First-principles data

We ran HSE06-D3(BJ)//r2SCAN+rVV10 on the etch step (*O)3SiF + NH3(g) → (*O)2SiF(NH2) + *OH (NH3 breaking the Si-O back bond) on OH-functionalized amorphous SiO2 at 4.1 OH/nm² (Si center, neighbors before reaction F (1.58 Å), O (1.60 Å), O (1.61 Å) and O (1.63 Å), scission of the 1.61 Å bond, 1.45 nm² cell) (remark: one patch of a glass that a learned potential made; one site of one small amorphous model; the reference surface relaxed to a lower form; the surface is metastable, as it has a lower form) and found that its calculated gap of the thin slab with its surface states (before the step) is 7.32 eV, its highest occupied level of the slab (before the step, relative to vacuum) is -9.17 eV, its lowest unoccupied level of the slab (before the step, relative to vacuum) is -1.85 eV and its calculated gap of the thin slab with its surface states (with the products adsorbed) is 7.18 eV.

When the etch step (*Ge)3GeH + HCl(g) → (*Ge)3GeCl + H2(g) (HCl replacing H) on Ge(111) surface with each topmost Ge atom bonded to one H atom (1.25 nm² supercell) is calculated with HSE06-D3(BJ)//r2SCAN+rVV10 (remark: its k-points omit Γ, so the gap may be too wide), the calculated gap of the thin slab with its surface states (before the step) is 1.82 eV, the highest occupied level of the slab (before the step, relative to vacuum) is -4.88 eV, the lowest unoccupied level of the slab (before the step, relative to vacuum) is -3.06 eV, the calculated gap of the thin slab with its surface states (at the transition state) is 1.65 eV, the calculated gap of the thin slab with its surface states (after the step, with any gaseous product gone) is 1.82 eV and the highest occupied level of the slab (after the step, with any gaseous product gone, relative to vacuum) is -5.18 eV.

When the etch step (*Si)GeHCl2 + HF(g) → *SiH + GeHCl2F(g) (HF breaking the last Ge-Si back bond) on Si(111) surface with each topmost Si atom bonded to one H atom (1.15 nm² supercell) is calculated with HSE06-D3(BJ)//r2SCAN+rVV10 (remark: its k-points omit Γ, so the gap may be too wide), the calculated gap of the thin slab with its surface states (before the step) is 1.85 eV, the highest occupied level of the slab (before the step, relative to vacuum) is -5.78 eV, the lowest unoccupied level of the slab (before the step, relative to vacuum) is -3.93 eV, the calculated gap of the thin slab with its surface states (at the transition state) is 1.85 eV, the calculated gap of the thin slab with its surface states (after the step, with any gaseous product gone) is 1.85 eV and the highest occupied level of the slab (after the step, with any gaseous product gone, relative to vacuum) is -5.31 eV.

When the etch step (*Ge)2(*GeH)Si(OH) + HF(g) + H2O(g) → (*Ge)2(*GeH)SiF + H2O(g) + H2O(g) (HF replacing OH, with H2O as the proton's relay) on dimer-reconstructed (100) face of Si0.5Ge0.5 with OH bound to each dimer's silicon atom and H to its germanium partner, alternating sides along the row (Si center, neighbors before reaction O (1.66 Å), Ge (2.39 Å), Ge (2.39 Å) and Ge (2.46 Å), scission of the 1.66 Å bond, 1.22 nm² cell) is calculated with HSE06-D3(BJ)//r2SCAN+rVV10 (remark: its k-points omit Γ, so the gap may be too wide; one random arrangement of the alloy), the calculated gap of the thin slab with its surface states (before the step) is 1.89 eV, the highest occupied level of the slab (before the step, relative to vacuum) is -4.99 eV, the lowest unoccupied level of the slab (before the step, relative to vacuum) is -3.10 eV, the calculated gap of the thin slab with its surface states (after the step, with any gaseous product gone) is 1.90 eV, the highest occupied level of the slab (after the step, with any gaseous product gone, relative to vacuum) is -5.21 eV and the lowest unoccupied level of the slab (after the step, with any gaseous product gone, relative to vacuum) is -3.31 eV.

We ran HSE06-D3(BJ)//r2SCAN+rVV10 on the reaction GaMe3 → GaMe2* + Me* (dissociative adsorption) on unterminated amorphous InGaZnO4 (1.16 nm² surface cell) (remark: one patch of a glass that a learned potential made) and found that its calculated gap of the thin slab with its surface states (before the step) is 2.99 eV, its highest occupied level of the slab (before the step, relative to vacuum) is -8.02 eV, its lowest unoccupied level of the slab (before the step, relative to vacuum) is -5.03 eV and its calculated gap of the thin slab with its surface states (with the products adsorbed) is 2.34 eV.

We ran HSE06-D3(BJ)//r2SCAN+rVV10 on the etch step (*N)3Si(NH2) + HF(g) → (*N)2SiF(NH2) + *NH (HF breaking the Si-N back bond, with a neighbouring group of the surface as the proton's relay) on a-Si3N4 with 4.3 NH2/nm² and 4.3 NH/nm² (surface Si with pre-reaction bonds to N of 1.72, 1.75, 1.77 and 1.77 Å, of which the 1.77 Å one breaks, lateral cell area 1.16 nm²) (remark: its edge-sharing tetrahedra may be unusually reactive; one patch of a glass that a learned potential made; one site of one small amorphous model; the surface is metastable, as it has a lower form) and found that its calculated gap of the thin slab with its surface states (with the products adsorbed) is 4.51 eV.

We ran HSE06-D3(BJ)//r2SCAN+rVV10 on a neutral P atom on C's site in H-covered 4H-SiC(0001) (0.98 nm² cell) (remark: a state is metallic, and so sensitive to the k-mesh; its electronic state is in doubt; its k-points omit Γ, so the gap may be too wide) and found that its calculated gap of the thin slab with its surface states (with P in the second atomic layer) is 0.00 eV, its calculated gap of the thin slab with its surface states (with P in the fourth atomic layer) is 0.00 eV and its calculated gap of the thin slab with its surface states (with P in the sixth atomic layer) is 0.00 eV.

When the etch step (*C)3SiH + F2(g) → (*C)2SiHF + *CF (F2 breaking the Si-C back bond) on 4H-SiC(0001) with a single hydrogen atom chemisorbed on each first-layer Si atom (0.98 nm² supercell) is calculated with r2SCAN+rVV10 (remark: a ligand bridges two atoms, which the equation doesn't show; on the hexagonally stacked one of this polytype's two terraces), the calculated gap of the thin slab with its surface states (after the step, with any gaseous product gone) is 2.78 eV.

We ran HSE06-D3(BJ)//r2SCAN+rVV10 on the etch step COF2(g) → COF (on 1 Ga and 1 N) + F (on 1 Ga) (COF2 breaking its C-F bond) on bare GaN(10-10) (0.99 nm² cell) and found that its calculated gap of the thin slab with its surface states (before the step) is 2.82 eV, its highest occupied level of the slab (before the step, relative to vacuum) is -6.32 eV, its lowest unoccupied level of the slab (before the step, relative to vacuum) is -3.50 eV and its calculated gap of the thin slab with its surface states (with the products adsorbed) is 2.66 eV.

We ran HSE06-D3(BJ)//r2SCAN+rVV10 on the etch step *Al + *NH2 + HF(g) → *Al-F + NH3(g) (HF turning NH2 into NH3) on AlN(0001) (top-layer Al sites: 75% Al-NH2, 25% Al-NH3) (1.00 nm² supercell) (remark: one edge is a state of the slab's back; the polar slab has an unscreened field) and found that its calculated gap of the thin slab with its surface states (before the step) is 3.42 eV, its highest occupied level of the slab (before the step, relative to vacuum) is -5.89 eV, its lowest unoccupied level of the slab (before the step, relative to vacuum) is -2.47 eV, its calculated gap of the thin slab with its surface states (after the step, with any gaseous product gone) is 3.24 eV, its highest occupied level of the slab (after the step, with any gaseous product gone, relative to vacuum) is -5.90 eV and its lowest unoccupied level of the slab (after the step, with any gaseous product gone, relative to vacuum) is -2.67 eV.

When a neutral Ge atom on Al's site in clean AlN(11-20) (1.07 nm² cell) is calculated with HSE06-D3(BJ)//r2SCAN+rVV10 (remark: its k-points omit Γ, so the gap may be too wide; the reference has a trapped carrier, so it depends on that one's depth), the calculated gap of the thin slab with its surface states (with Ge in the top atomic layer) is 2.23 eV, the highest occupied level of the slab (with Ge in the top atomic layer, relative to vacuum) is -5.21 eV, the lowest unoccupied level of the slab (with Ge in the top atomic layer, relative to vacuum) is -2.98 eV, the calculated gap of the thin slab with its surface states (with Ge in the second atomic layer) is 1.29 eV, the highest occupied level of the slab (with Ge in the second atomic layer, relative to vacuum) is -3.51 eV and the lowest unoccupied level of the slab (with Ge in the second atomic layer, relative to vacuum) is -2.22 eV.